Crystal & Space group & Theory & Remark & Result \\
\hline
PtRe on amorphous HfSiO4 & - & r2SCAN with HSE06 band edges & a learned potential made the glass; doubtful & hole barrier 3.90 eV \\
K3AuO(110) on rhombohedral Al2O3(01-12) & - & r2SCAN+rVV10 & - & work of separation 1.21 J/m²; shortest distance across 1.79 Å; interface dipole -4.92 eV \\
HfNCl on ZrNI & - & r2SCAN+rVV10 with HSE06 band edges & this method failed a lab check: barrier for holes & hole barrier from the lower sheet into the upper 2.12 eV \\
P-6m2 MoP(10-10) on Fm-3m SrO(100) & - & r2SCAN+rVV10 & this method failed a lab check: work of separation & work of separation 0.605 J/m² \\
HfMoN & P4/nmm & r²SCAN & - & mass that the first step takes up as Al 1.4 % \\
Nb2O5(100) on BiTaO4(010) & - & r2SCAN+rVV10 & - & work of separation 1.04 J/m²; shortest distance across 2.15 Å; interface dipole 2.13 eV \\
bilayer with LaOCl on top of phosphorene & - & r2SCAN+rVV10 & - & binding energy 12.8 meV/Å²; spacing 3.41 Å; interface dipole -0.102 eV \\
Ir2Si(001) on In4Se3(100), lattice match 2 & - & r2SCAN+rVV10 with HSE06 band edges & this method failed a lab check: a barrier's change between two metals on one substrate & electron barrier 0.383 eV; hole barrier 0.240 eV \\
bilayer with MoSSe on top of WTeS & - & r2SCAN+rVV10 & - & binding energy 17.7 meV/Å²; spacing 3.47 Å; interface dipole -0.0474 eV \\
Rh(001)/WO3(001) (monoclinic tungsten trioxide type) & - & r2SCAN+rVV10 & this method failed a lab check: a work of adhesion's change between two substrates & work of separation 0.970 J/m²; work of adhesion (at most twice the metal's surface energy) 0.974 J/m²; contact angle 133 degrees \\
Ti3AlN(100) on Rb2PtS2(001) & - & r2SCAN+rVV10 & - & shortest distance across 3.04 Å; interface dipole 1.95 eV \\
Ge2ON2(100)/BaZnF4(110) & - & r2SCAN+rVV10 with HSE06 band edges & - & valence offset (film less substrate) 0.970 eV; conduction offset (film less substrate) -1.74 eV \\